DFT results

At the DFT (r2SCAN) level, AlGaRuNi (No. 47) shows an abs(C_Q) for Ru of 16.0 MHz, a highest-frequency Ru NQR line of 4.68 MHz, an electric field gradient V_zz at Ga of -4.00 ×10²¹ V/m², an electric field gradient asymmetry η at the gallium nucleus of 0.92, an abs(C_Q) for Ga of 16.5 MHz and a highest-frequency Ga NQR line of 9.35 MHz. At the DFT (r2SCAN) level, CaMgSi2 (Pnma) shows an abs(C_Q) for Mg of 2.73 MHz and a highest-frequency Mg NQR line of 0.755 MHz. At the DFT (r2SCAN) level, BaBe2B2O6 (No. 15) shows an abs(C_Q) for Be of 0.198 MHz, a highest-frequency Be NQR line of 0.106 MHz, an electric field gradient V_zz at B of 2.87 ×10²¹ V/m², an electric field gradient asymmetry η at the boron nucleus of 0.19, an abs(C_Q) for B of 2.81 MHz and a highest-frequency B NQR line of 1.42 MHz. At the DFT (r2SCAN) level, MnZr4N2 (No. 63) shows an abs(C_Q) for N of 0.266 MHz and a highest-frequency N NQR line of 0.251 MHz. At the r²SCAN+rVV10 level, C12H15ClO3S (C2) shows an abs(C_Q) for Cl of 68.9 MHz and a highest-frequency Cl NQR line of 34.5 MHz. At the r²SCAN+rVV10 level, RbLiAl2Cl8 (R-3) shows an abs(C_Q) for Li of 0.0083 MHz, a highest-frequency Li NQR line of 0.0041 MHz, an electric field gradient V_zz at Al of 0.084 ×10²¹ V/m², an electric field gradient asymmetry η at the aluminum nucleus of 0.00, an abs(C_Q) for Al of 0.298 MHz and a highest-frequency Al NQR line of 0.089 MHz. At the DFT (r2SCAN) level, KLaP2S6 (P21/c) shows an abs(C_Q) for La of 18.6 MHz and a highest-frequency La NQR line of 3.94 MHz. At the DFT (r2SCAN) level, AlInF4 (No. 123) shows an abs(C_Q) for Al of 7.55 MHz and a highest-frequency Al NQR line of 2.26 MHz. At the DFT (r2SCAN) level, Hf2Co2Pt2ZnAl (P-4m2) shows an abs(C_Q) for Zn of 0.288 MHz, a highest-frequency Zn NQR line of 0.082 MHz and an electric field gradient V_zz at Al of -0.02 ×10²¹ V/m². According to DFT (r2SCAN), Al3ZnLa (No. 107) has an abs(C_Q) for Zn of 0.510 MHz and a highest-frequency Zn NQR line of 0.153 MHz. At the DFT (r2SCAN) level, Cu8BaAs4 (No. 87) shows an abs(C_Q) for As of 29.1 MHz and a highest-frequency As NQR line of 14.9 MHz. According to DFT (r2SCAN), Sn4Rh3NiSr2 (No. 115) has an abs(C_Q) for Ni of 2.95 MHz and a highest-frequency Ni NQR line of 1.47 MHz. According to DFT (r2SCAN), ZnMoZr2 (No. 123) has an abs(C_Q) for Mo of 4.27 MHz, a highest-frequency Mo NQR line of 1.28 MHz, an electric field gradient V_zz at Zn of -1.68 ×10²¹ V/m², an electric field gradient asymmetry η at the zinc nucleus of 0.00, an abs(C_Q) for Zn of 4.94 MHz and a highest-frequency Zn NQR line of 1.48 MHz. According to DFT (r2SCAN), AlTiZr (No. 63) has an abs(C_Q) for Ti of 7.99 MHz, a highest-frequency Ti NQR line of 1.69 MHz, an electric field gradient V_zz at Al of 1.34 ×10²¹ V/m², an electric field gradient asymmetry η at the aluminum nucleus of 0.28, an abs(C_Q) for Al of 4.76 MHz and a highest-frequency Al NQR line of 1.41 MHz. At the DFT (r2SCAN) level, Rh9La2Ba (No. 166) shows an abs(C_Q) for La of 16.7 MHz and a highest-frequency La NQR line of 3.58 MHz. According to DFT (r2SCAN), Ga4Fe3Sc2 (No. 69) has an abs(C_Q) for Ga of 31.3 MHz and a highest-frequency Ga NQR line of 16.6 MHz. According to DFT (r2SCAN), Hf3Pd2CuZn3 (P-62m) has an abs(C_Q) for Pd of 214 MHz, a highest-frequency Pd NQR line of 64.3 MHz, an electric field gradient V_zz at Cu of 1.73 ×10²¹ V/m², an electric field gradient asymmetry η at the copper nucleus of 0.00, an abs(C_Q) for Cu of 9.19 MHz and a highest-frequency Cu NQR line of 4.59 MHz. At the DFT (r2SCAN) level, ZnSr2Na2 (No. 139) shows an abs(C_Q) for Sr of 12.6 MHz and a highest-frequency Sr NQR line of 2.11 MHz. At the r²SCAN+rVV10 level, InGeSe3 (No. 162) shows an abs(C_Q) for Ge of 32.6 MHz, a highest-frequency Ge NQR line of 5.43 MHz, an electric field gradient V_zz at Se of 24.0 ×10²¹ V/m² and an electric field gradient asymmetry η at the selenium nucleus of 0.02. According to r²SCAN+U, RhMnCuO6 (No. 15) has an abs(C_Q) for Mn of 17.1 MHz, a highest-frequency Mn NQR line of 5.12 MHz, an electric field gradient V_zz at Rh of 2.87 ×10²¹ V/m² and an electric field gradient asymmetry η at the rhodium nucleus of 0.62. According to r²SCAN+U, LiScVCl6 (P-31c) has an abs(C_Q) for Sc of 0.661 MHz, a highest-frequency Sc NQR line of 0.142 MHz, an electric field gradient V_zz at V of -0.159 ×10²¹ V/m², an electric field gradient asymmetry η at the vanadium nucleus of 0.00, an abs(C_Q) for V of 0.200 MHz and a highest-frequency V NQR line of 0.043 MHz. According to r²SCAN+U+rVV10, (NH4)2Mn(H2P2O7)2·2H2O (No. 2) has an abs(C_Q) for Mn of 17.5 MHz and a highest-frequency Mn NQR line of 5.09 MHz. At the DFT (r2SCAN) level, Cs2KNa2ReO6 (C2/m) shows an abs(C_Q) for K of 7.92 MHz, a highest-frequency K NQR line of 4.02 MHz, an electric field gradient V_zz at Na of -2.79 ×10²¹ V/m², an electric field gradient asymmetry η at the sodium nucleus of 0.56, an abs(C_Q) for Na of 7.01 MHz and a highest-frequency Na NQR line of 3.68 MHz. At the DFT (r2SCAN) level, InPdBa4 (No. 11) shows an abs(C_Q) for In of 89.0 MHz and a highest-frequency In NQR line of 14.8 MHz. At the DFT (r2SCAN) level, Ga5Co2Hf (No. 139) shows an abs(C_Q) for Co of 17.2 MHz and a highest-frequency Co NQR line of 3.68 MHz. According to DFT (r2SCAN), CuInF6 (R-3) has an abs(C_Q) for In of 17.0 MHz, a highest-frequency In NQR line of 2.83 MHz, an electric field gradient V_zz at F of 15.6 ×10²¹ V/m² and an electric field gradient asymmetry η at the fluorine nucleus of 0.35. At the DFT (r2SCAN) level, Na2Pd3Si (R-3m) shows an abs(C_Q) for Pd of 183 MHz, a highest-frequency Pd NQR line of 52.3 MHz, an electric field gradient V_zz at Si of -4.51 ×10²¹ V/m² and an electric field gradient asymmetry η at the silicon nucleus of 0.00. According to DFT (r2SCAN), Rh2NiNb (No. 123) has an abs(C_Q) for Ni of 5.11 MHz, a highest-frequency Ni NQR line of 2.56 MHz, an electric field gradient V_zz at Rh of -5.21 ×10²¹ V/m² and an electric field gradient asymmetry η at the rhodium nucleus of 0.92. According to DFT (r2SCAN), Fe9HfLa2 (No. 166) has an abs(C_Q) for Hf of 1683 MHz and a highest-frequency Hf NQR line of 361 MHz. According to DFT (r2SCAN), HgKRbF6 (No. 156) has an abs(C_Q) for K of 1.11 MHz and a highest-frequency K NQR line of 0.553 MHz. According to DFT (r2SCAN), KSr2TaO5 (Immm) has an abs(C_Q) for Sr of 46.3 MHz, a highest-frequency Sr NQR line of 7.55 MHz, an electric field gradient V_zz at Ta of -18.1 ×10²¹ V/m², an electric field gradient asymmetry η at the tantalum nucleus of 0.48, an abs(C_Q) for Ta of 1386 MHz and a highest-frequency Ta NQR line of 290 MHz. At the r²SCAN+rVV10 level, Ba2CuAsP (Cmc21) shows an abs(C_Q) for As of 93.5 MHz, a highest-frequency As NQR line of 49.7 MHz, an electric field gradient V_zz at P of 3.16 ×10²¹ V/m² and an electric field gradient asymmetry η at the phosphorus nucleus of 0.90.